[optB88-vdW//r2SCAN+rVV10] bare (0001) face of ruthenium, bis(acetylacetonato)dicarbonylruthenium adsorbed on a full inhibitor layer of aniline (bound by aniline → C6H6N* + ½ H2; 1.9 per nm²), 1.57 nm² cell (remark: not checked against measurements): molecular adsorption energy (negative if bound) = -2.05 eV
[rev-vdW-DF2//r2SCAN+rVV10] bare (110) face of tungsten, tetrakis(ethylmethylamido)hafnium adsorbed on a full inhibitor layer of acetic acid (bound by AcOH → C2H3O2* + ½ H2; 7.4 per nm²), 1.48 nm² cell (remark: not checked against measurements): molecular adsorption energy (negative if bound) = -0.57 eV
[optB88-vdW//r2SCAN+rVV10] Mo native oxide, modeled as a-MoO3 with 4.1 OH/nm², tetrakis(dimethylamido)hafnium adsorbed on a full inhibitor layer of butanethiol (bound by BuSH + OH* → C4H9S* + H2O; 4.1 per nm²), less one molecule per cell,, 1.46 nm² cell (remark: not checked against measurements; one patch of a glass that a learned potential made): molecular adsorption energy (negative if bound) = -1.34 eV
[rev-vdW-DF2//r2SCAN+rVV10] bare (111) face of copper, tricarbonyl(trimethylenemethane)ruthenium adsorbed on a full inhibitor layer of aniline (bound by aniline → C6H6N* + ½ H2; 5.4 per nm²), less one molecule per cell,, 1.48 nm² cell (remark: not checked against measurements): molecular adsorption energy (negative if bound) = -0.43 eV
[rev-vdW-DF2//r2SCAN+rVV10] bare (110) face of molybdenum, H2 adsorbed on a full inhibitor layer of pyrrole (bound by pyrrole → C4H4N* + ½ H2; 4.6 per nm²), 1.54 nm² cell (remark: r2SCAN+rVV10 missed its lab check on layers' densities and losses): molecular adsorption energy (negative if bound) = -0.08 eV
[HSE06-D3(BJ)//r2SCAN+rVV10] a-SiO2 with an OH site density of 4.1 sites/nm², MoCl5 adsorbed on a full inhibitor layer of 2,2,6,6-tetramethyl-3,5-heptanedione (enol) (bound by Hthd + OH* → C11H19O2* + H2O; 1.4 per nm²), 1.45 nm² cell (remark: not checked against measurements; one patch of a glass that a learned potential made; the reference layer relaxed to a lower form; the slab has a lower form): molecular adsorption energy (negative if bound) = -0.81 eV
[r2SCAN+rVV10] hydroxylated m-ZrO2(-111), bridging OH coverage 4.5 nm⁻², tetrakis(dimethylamido)zirconium adsorbed on a full inhibitor layer of (dimethylamino)trimethylsilane (bound by SiMe3(NMe2) + H* → SiC3H9* + C2H7N; 3.0 per nm²), less one molecule per cell,, 1.33 nm² cell (remark: not checked against measurements; includes a rearrangement of the surface): molecular adsorption energy (negative if bound) = -1.22 eV
[r2SCAN+rVV10] a-Al2O3 with an OH site density of 7.2 sites/nm², Mo(CO)6 adsorbed on a full inhibitor layer of iodoethane (bound by EtI + H* → C2H5* + HI; 4.5 per nm²), less one molecule per cell,, 1.11 nm² cell (remark: not checked against measurements; one patch of a glass that a learned potential made; the slab has a lower form): molecular adsorption energy (negative if bound) = -0.59 eV
[optB88-vdW//r2SCAN+rVV10] AlN(0001) with 0.75 ML NH2 + 0.25 ML NH3 on the surface Al atoms, butanethiol adsorbed, 1.00 nm² cell (remark: not checked against measurements; the polar slab has an unscreened field): molecular adsorption energy (negative if bound) = -0.66 eV
[HSE06-D3(BJ)//r2SCAN+rVV10] a-TiO2 with an OH site density of 4.1 sites/nm², bis(ethylcyclopentadienyl)ruthenium adsorbed on a full inhibitor layer of butanethiol (bound by BuSH + OH* → C4H9S* + H2O; 2.7 per nm²), 1.46 nm² cell (remark: not checked against measurements; one patch of a glass that a learned potential made): molecular adsorption energy (negative if bound) = -0.93 eV
[ωB97M-V//r2SCAN+rVV10] amorphous Si3N4 with 4.3 NH2 and 4.3 NH per nm², tetrakis(dimethylamido)hafnium adsorbed on a full inhibitor layer of dichlorodimethylsilane (bound by SiMe2Cl2 + H* → SiC2H6Cl* + HCl; 2.6 per nm²), less one molecule per cell,, 1.16 nm² cell (remark: not checked against measurements; one patch of a glass that a learned potential made; the slab has a lower form): molecular adsorption energy (negative if bound) = -1.02 eV
[optB88-vdW//r2SCAN+rVV10] clean C54-TiSi2(001), HfCl4 adsorbed, 1.57 nm² cell (remark: not checked against measurements; the slab has a lower form): molecular adsorption energy (negative if bound) = -3.30 eV
[HSE06-D3(BJ)//r2SCAN+rVV10] (0001) surface of wurtzite CoO bearing 5.7 bridging OH groups per square nanometre, representing cobalt native oxide, (dimethylamino)trimethylsilane adsorbed, 1.40 nm² cell (remark: not checked against measurements): molecular adsorption energy (negative if bound) = -0.79 eV
[optB88-vdW//r2SCAN+rVV10] clean TiN(100) surface, Mo(C6H6)2 adsorbed on a full inhibitor layer of acetylacetone (enol) (bound by Hacac → C5H7O2* + ½ H2; 3.4 per nm²), less one molecule per cell,, 1.78 nm² cell (remark: not checked against measurements; a structure isn't fully relaxed; its electronic state is in doubt): molecular adsorption energy (negative if bound) = -0.65 eV
[optB88-vdW//r2SCAN+rVV10] amorphous HfO2 with 6.7 OH per nm², acetic acid adsorbed, 1.19 nm² cell (remark: not checked against measurements; one patch of a glass that a learned potential made): molecular adsorption energy (negative if bound) = -1.29 eV
[rev-vdW-DF2//r2SCAN+rVV10] amorphous WO3 surface bearing 4.1 OH groups per square nanometer, a model of the native oxide on W metal, 3-hexyne adsorbed, 1.46 nm² cell (remark: not checked against measurements; one patch of a glass that a learned potential made): molecular adsorption energy (negative if bound) = -0.83 eV
[RPBE//r2SCAN+rVV10] bare (111) face of platinum, bis(cyclopentadienyl)dimethylhafnium adsorbed, 1.07 nm² cell (remark: not checked against measurements; a lower, reacted state exists; its electronic state is in doubt): molecular adsorption energy (negative if bound) = 0.80 eV
[optB88-vdW//r2SCAN+rVV10] Si0.5Ge0.5(100), with OH on each dimer's Si and H on its Ge, on alternate sides of the row, butanethiol adsorbed, 1.22 nm² cell (remark: not checked against measurements; one random arrangement of the alloy): molecular adsorption energy (negative if bound) = -0.77 eV